compound, space group, functional, result
La₂YRh₄As₃, "P4̄m2, no. 115", DFT-r2SCAN, "Rh 4d orbital occupancy per atom 8.3; rhodium 4d band centre (filled states only, Fermi level at zero) -2.74 eV; As 4s orbital occupancy per atom 1.5; arsenic 4s band centre (filled states only, Fermi level at zero) -11.88 eV; As 4p orbital occupancy per atom 3.5; arsenic 4p band centre (filled states only, Fermi level at zero) -4.15 eV"
La2Au2SnGe, P3m1, DFT-r2SCAN, "La 5d orbital occupancy per atom 2.0; lanthanum 5d band centre (filled states only, Fermi level at zero) -2.95 eV; La 4f orbital occupancy per atom 0.2; lanthanum 4f band centre (filled states only, Fermi level at zero) -2.15 eV; Au 5d orbital occupancy per atom 9.6; gold 5d band centre (filled states only, Fermi level at zero) -5.33 eV"
GeSCl, "Cm, no. 8", r2SCAN+rVV10, Ge 4s orbital occupancy per atom 1.5; normalized first moment of the occupied Ge 4s projected density of states about the VBM -7.83 eV; Ge 4p orbital occupancy per atom 2.0; S 3p orbital occupancy per atom 4.4; normalized first moment of the occupied S 3p projected density of states about the VBM -2.98 eV; Cl 3p orbital occupancy per atom 5.3
Ti2Ir3In, P4/mmm, DFT-r2SCAN, "In 5p orbital occupancy per atom 2.3; indium 5p band centre (filled states only, Fermi level at zero) -4.68 eV"
La₃CoC₄, "C2/m, no. 12", DFT-r2SCAN, "C 2p orbital occupancy per atom 3.1; carbon 2p band centre (filled states only, Fermi level at zero) -4.77 eV"
Gd₂Ni₂In, "Cmmm, no. 65", DFT-r2SCAN, "In 5s orbital occupancy per atom 1.2; indium 5s band centre (filled states only, Fermi level at zero) -5.63 eV; In 5p orbital occupancy per atom 2.2; indium 5p band centre (filled states only, Fermi level at zero) -1.96 eV"
LiSr₂TaN₃F, "Pbca, no. 61", DFT-r2SCAN, Ta 5d orbital occupancy per atom 3.1; normalized first moment of the occupied Ta 5d projected density of states about the VBM -2.54 eV; N 2p orbital occupancy per atom 4.4; normalized first moment of the occupied N 2p projected density of states about the VBM -1.52 eV; F 2p orbital occupancy per atom 5.8; normalized first moment of the occupied F 2p projected density of states about the VBM -5.52 eV
CsLa(CO3)2, C2/c, DFT-r2SCAN, Cs 5p orbital occupancy per atom 6.0; normalized first moment of the occupied Cs 5p projected density of states about the VBM -6.13 eV; La 5d orbital occupancy per atom 1.1; normalized first moment of the occupied La 5d projected density of states about the VBM -3.78 eV; La 4f orbital occupancy per atom 0.2; normalized first moment of the occupied La 4f projected density of states about the VBM -2.20 eV
Zr₂TiNi₂Pd₂As₄, "Pm, no. 6", DFT-r2SCAN, "Pd 4d orbital occupancy per atom 9.2; palladium 4d band centre (filled states only, Fermi level at zero) -3.68 eV; As 4s orbital occupancy per atom 1.6; arsenic 4s band centre (filled states only, Fermi level at zero) -12.10 eV; As 4p orbital occupancy per atom 3.8; arsenic 4p band centre (filled states only, Fermi level at zero) -4.23 eV"
Cu2HgSnSe3S, Cm, DFT-r2SCAN, "Sn 5p orbital occupancy per atom 2.0; Se 4p orbital occupancy per atom 4.7; selenium 4p band centre (filled states only, Fermi level at zero) -3.63 eV; S 3p orbital occupancy per atom 4.8; sulfur 3p band centre (filled states only, Fermi level at zero) -4.13 eV"
Nb₆AuIn, "Pm3̄, no. 200", DFT-r2SCAN, "In 5p orbital occupancy per atom 2.3; indium 5p band centre (filled states only, Fermi level at zero) -2.83 eV"
YPdIn₃, "Pnma, no. 62", DFT-r2SCAN, "In 5p orbital occupancy per atom 2.1; indium 5p band centre (filled states only, Fermi level at zero) -3.02 eV"
La₂NiAgZn, "P2₁/m, no. 11", DFT-r2SCAN, "La 5d orbital occupancy per atom 2.4; lanthanum 5d band centre (filled states only, Fermi level at zero) -1.85 eV; La 4f orbital occupancy per atom 0.2; lanthanum 4f band centre (filled states only, Fermi level at zero) -1.54 eV; Ni 3d orbital occupancy per atom 8.8; nickel 3d band centre (filled states only, Fermi level at zero) -1.95 eV"
RbAcGeSe₄, "P2₁/m, no. 11", r2SCAN+rVV10, Rb 4p orbital occupancy per atom 6.0; normalized first moment of the occupied Rb 4p projected density of states about the VBM -10.52 eV; Ac 6d orbital occupancy per atom 1.7; Ac 5f orbital occupancy per atom 0.4; normalized first moment of the occupied Ac 5f projected density of states about the VBM -1.92 eV; Ge 4s orbital occupancy per atom 1.2
Ca(NH3)(H5BN)2, P21/c, r2SCAN+rVV10, B 2p orbital occupancy per atom 2.4; normalized first moment of the occupied B 2p projected density of states about the VBM -2.73 eV; N 2p orbital occupancy per atom 4.4; normalized first moment of the occupied N 2p projected density of states about the VBM -4.12 eV; H 1s orbital occupancy per atom 0.7; normalized first moment of the occupied H 1s projected density of states about the VBM -4.24 eV
Sr₄Ce₃PuN₈, "R3̄m, no. 166", DFT-r2SCAN, Pu 5f orbital occupancy per atom 4.9; normalized first moment of the occupied Pu 5f projected density of states about the VBM -1.17 eV; N 2p orbital occupancy per atom 4.2; normalized first moment of the occupied N 2p projected density of states about the VBM -1.85 eV